DFT results

According to ωB97X-D3(BJ), an intermediate complex in the ligand exchange BF$_{3}$ + BCl$_{3}$ → BClF$_{2}$ + BCl$_{2}$F in the gas phase (singlet, both breaking and forming bonds present) has a boron–fluorine distance for the bond that the reaction cleaves of 1.52 angstrom, a Mayer bond order of the B–F bond broken in the reaction of 0.68, a boron–chlorine distance for the bond that the reaction cleaves of 1.95 angstrom, a Mayer bond order of the B–Cl bond broken in the reaction of 0.80, a B–Cl distance (bond formed in the reaction) of 2.02 angstrom and a Mayer bond order of the new B–Cl bond made by the reaction of 0.70.

According to ωB97X-D3(BJ), the product complex of the gas-phase ligand exchange WF6 + BH3 → WHF5 + BH2F (singlet) has a B–F distance (bond formed in the reaction) of 1.34 angstrom and a Mayer bond order of the new B–F bond made by the reaction of 1.16.

At the ωB97X-D3(BJ) level, gaseous BFI⁺ (singlet, cation of: fluoroiodoboron) shows a B–F interatomic distance of 1.239 angstrom, a B–I interatomic distance of 1.961 angstrom and a F–B–I valence angle of 180 deg.

At the ωB97X-D3(BJ) level, the transition state for gas-phase ligand exchange between IrF$_{6}$ and BH$_{3}$ to give IrHF$_{5}$ and BH$_{2}$F (quartet path, step 2 of 2) shows a B–F distance (bond formed in the reaction) of 1.48 angstrom and a Mayer bond order of the new B–F bond made by the reaction of 0.71.